DFT results

When one Al atom on a substrate-free 1T-TiS₂ single layer with an isolated S vacancy in the upper atomic plane of S (relaxed adsorption geometry, approach from above) is calculated with r²SCAN+rVV10, the Bader charge of Al is 1.20 e, the Hirshfeld moment of Al is 0.00 μB, the net spin moment is 2.98 μB, the shortest Al-S distance is 2.29 Å and the shortest Al-Ti distance is 2.75 Å. We ran r2SCAN on V_N at an (a+c)-type threading dislocation in hexagonal AlN (P6₃mc, no. 186) (b = (1/3)⟨11-23⟩, u = [0001], gliding on (11̄00), lowest-energy core of those found, linear defect density 1/(10.0 Å)) and found that its distance of its best site from the core's centre (charge +1) is 4.1 Å and its excess Voronoi volume of its best site in the clean core (charge +1) is 3.4 %. We ran PBEsol + Landauer transport on high-Σ asymmetric grain boundary in fcc Cu (Σ75, 52.2°, planes (3 4̄ 0)/(2 1̄1 10)) with interstitial N (site at rank 64 of 90 in descending stability according to a machine-learned interatomic potential, solute atoms per area 1.04 nm⁻²) (remark: the same calculation in r2SCAN missed its lab check on pure metals' clean boundaries) and found that its specific resistance added to the clean boundary's is 0.145 fΩ m², its specific resistance is 0.340 fΩ m², its mean electron reflection probability is 28.4 % and its Landauer conductance per area is 0.8365 ×10¹⁵ S/m². When the reaction O-H* + HfCp(OMe)3 → O-Hf(OMe)3* + CpH (HfCp(OMe)3 = (cyclopentadienyl)trimethoxohafnium) on amorphous MoO3 with 4.1 OH per nm² (a model of molybdenum's native oxide) (1.46 nm² cell, gas at 10 Pa) is calculated with transition-state theory on r²SCAN+rVV10 (remark: this method missed its lab check on sticking probabilities; includes a rearrangement of the surface; one patch of a glass that a learned potential made; with estimated vibrations), the log10 of the net rate per site in s⁻¹, ignoring competing reactions (150 °C) is 2.4, the log10 of the net rate per site in s⁻¹, ignoring competing reactions (250 °C) is 3.9, the log10 of the net rate per site in s⁻¹, ignoring competing reactions (350 °C) is 3.2 and the log10 of the net rate per site in s⁻¹, ignoring competing reactions (450 °C) is 2.1. We ran r²SCAN+rVV10//rev-vdW-DF2 on the reaction MoO2Cl2* + Si* → MoO2Cl* + SiCl* on Mo(111) (remark: this method puts whole depositions too far uphill) and found that its reaction energy (each species adsorbed separately) is 0.76 eV. When the CoI + I⁻ channel of DEA to gaseous CoI₂ is calculated with r²SCAN-D4//ωB97X-D3(BJ) (remark: not checked against measurements), the thermochemical threshold energy at 0 K is 0.10 eV. We ran r2SCAN on a suspended (110)-oriented film, 0.91 nm in thickness, of tetragonal WSi₂ (I4/mmm, no. 139) (4-monolayer film, J ∥ [11̄1̄], 300 K) (remark: not checked against measurements) and found that its ballistic conductance per width (Fermi level shifted by -0.2 eV) is 8.80 G₀/nm, its ballistic conductance per width (Fermi level shifted by -0.1 eV) is 7.77 G₀/nm, its ballistic conductance per width (Fermi level shifted by +0.1 eV) is 5.03 G₀/nm and its ballistic conductance per width (Fermi level shifted by +0.2 eV) is 3.69 G₀/nm. We ran rev-vdW-DF2 on the reaction Ru(dmbd)(CO)* → Ru(dmbd)* + CO* on Ru(10-15) (dmbd: 2,3-dimethylbutadiene) and found that its Ru-C distance in the transition state (breaking bond) is 2.84 Å, its magnitude of the transition state's imaginary frequency (rigid slab) is 122 cm-1, its net Bader charge on the adsorbate in the transition state is -0.57 e and its zero-point correction to the forward barrier is -0.02 eV. When one Cu atom on substrate-free monolayer 1H-TaS₂ with an isolated O_S point defect in the top S sublayer (relaxed adsorption geometry, approach from above) is calculated with rev-vdW-DF2, the Bader charge of Cu is 0.58 e, the Hirshfeld moment of Cu is 0.00 μB, the net spin moment is 0 μB, the shortest Cu-S distance is 2.25 Å and the shortest Cu-Ta distance is 2.66 Å. When substitutional Mg on the Si site paired with interstitial H (Mg_Si–Hᵢ) in low quartz (SiO₂) (net spin moment: 1 μB for charge +2, 0 μB for charge +1) is calculated with r2SCAN (remark: it has rearranged away from the named sites; the same atoms are lower as another defect; one charge would lose its carrier to a band; such values missed their lab check), the effective phonon energy (charge +2, along the +2/+1 configuration coordinate) is 30 meV, the relaxation energy (charge +1, from the geometry of charge +2) is 1.34 eV, the Huang Rhys factor (charge +1, from the geometry of charge +2) is 28, the effective phonon energy (charge +1, along the +2/+1 configuration coordinate) is 40 meV and the emission width at 0 K (electron capture at charge +2) is 0.69 eV. We ran ωB97M-V//ωB97X-D3(BJ) on the gas-phase dissociation B(vinyl)Cl2⁺ → BCl2⁺ + C2H3 (remark: not checked against measurements) and found that its dissociation energy at 0 K is 2.14 eV. When gaseous ScCl2(NEtMe) (name: dichloro(ethylmethylamido)scandium) is calculated with ωB97M-V//ωB97X-D3(BJ), the change in the cation's energy on relaxing from the neutral's geometry (the cation is rearranged) is -0.78 eV and the change in the anion's energy on relaxing from the neutral's geometry is -0.26 eV. We ran B2GP-PLYP-D3(BJ)//ωB97X-D3(BJ) on the gas-phase dissociative electron attachment e⁻ + SiHF2Br → SiF2Br⁻ + H (remark: not checked against measurements) and found that its thermochemical threshold energy at 0 K is 1.29 eV. We ran HSE06 + Boltzmann transport with a constant mean free path on D88 Zr₅Si₃ (after r2SCAN structural relaxation) (remark: the same calculation in r2SCAN missed its lab check) and found that its apparent carrier density from the size of the mean Hall coefficient at 295 K is 1.50 ×10²² cm⁻³ and its Hall mobility at 295 K per nm of mean free path is 1.50 cm²/(V s). We ran HSE06 on CaF2-type NiSi₂ (remark: not checked against measurements) and found that its product ρλ of resistivity and mean free path (constant mean free path) is 13.9 ×10⁻¹⁶ Ω m². When gaseous CoCl2 (name: cobalt dichloride) is calculated with ωB97M-V//ωB97X-D3(BJ), the Co 3d share of the orbital emptied by vertical ionization is 71 %, the Co 4s share of the orbital emptied by vertical ionization is 20 %, the Cl 3p share of the orbital emptied by vertical ionization is 9 % and the root-mean-square radius of the orbital emptied by vertical ionization is 1.1 Å. When the reaction Cu* + AlCl3(g) → [1 Al in Cu's place, with 2 Cl adsorbed]* + CuCl(g) at a top Cu atom (originally bonded to 1 O) on bare (111) facet of Cu₂O (1.24 nm² supercell) is calculated with rev-vdW-DF2//r²SCAN+rVV10 (remark: not checked against measurements; a state may be metastable), the reaction energy of the conversion is -1.04 eV. We ran LDA on wurtzite-type AlN with boron substituted on 12.5% and lanthanum on 12.5% of the cation sites (fully relaxed, single Al₃₆B₆La₆N₄₈ SQS, single domain) (remark: not checked against measurements) and found that its elastic constant C11 is 188 GPa, its elastic constant C12 is 80 GPa, its elastic constant C13 is 110 GPa, its elastic constant C33 is 280 GPa and its elastic constant C44 is 74 GPa. When a surface Mg atom (bonded to 3 O, and to F of the adsorbate; 0.6 Å above the adsorbate-free surface's top heavy atom) beside reacted F2 (split into 2 × F (on Mg)) on bare MgO(100) (coverage 0.71 per nm²) is calculated with HSE06 ΔSCF on r²SCAN+rVV10 geometries (remark: its lab check passed, but had no case like this; other products may be lower), the core-level Mg 2p3/2 binding-energy shift (relative to the substrate's own line) is 1.33 eV. When O at an interstitial site in a-InGaZnO₄ (at a site where it rests at charge 0 as a peroxide ion, with O bonded to Ga at 1.98 Å, Zn at 2.23 Å, In at 2.25 Å, and O bonded to Ga at 1.97 Å, Zn at 2.43 Å) is calculated with r2SCAN (remark: a learned potential made the glass; not checked against measurements, and a related check on crystals missed; a single hole may be bound too weakly; one site in one model), the transition level below conduction band (0/-1) is 1.32 eV, the transition level below conduction band (-1/-2) is 0.99 eV, the transition level above valence band (0/-1) is 0.04 eV and the transition level above valence band (-1/-2) is 0.37 eV. We ran r²SCAN ΔSCF on Zn on Ga's site next to a vacancy of N in wurtzite GaN (P63mc) (charge +2, atom: Ga with 3 N at 1.87 Å, 2.3 Å from the defect) (remark: such values missed their lab check, which had only other elements) and found that its core-level Ga 2p binding-energy shift (relative to the perfect crystal) is 1.64 eV, its initial-state part of the Ga 2p shift (relative to the perfect crystal) is 1.76 eV and its final-state (screening) part of the Ga 2p shift (relative to the perfect crystal) is -0.12 eV. When substitutional Sb on the Si site (Sb_Si) in beta-Si₃N₄ (charge 0, spin 1/2, about Cs symmetry, nucleus: Si with 4 N at 1.71 to 1.74 Å, 5.89 Å from the atom with the most spin, mean of 2 alike) is calculated with HSE06 (remark: this charge is never the stable one; the isotropic part lacks core polarization), the isotropic ²⁹Si hyperfine coupling a is -7.46 MHz and the axial ²⁹Si hyperfine coupling b (A∥ = a + 2b) is -0.50 MHz. We ran RPBE//rev-vdW-DF2 on the reaction dmap* → CH3N(CH2)CH2CH(CH3)O* + H* on Ni-terminated δ-Ni2Si(100) (axes b < a < c) (dmap: 1-dimethylamino-2-propoxide) and found that its activation barrier from the adsorbed reactant is 1.17 eV. When the (11-24)[1-100] symmetric tilt grain boundary in AlB2-type TiB2 is calculated with PBEsol (remark: not checked against measurements; a lower structure may exist), the grain boundary energy is 3.659 J/m².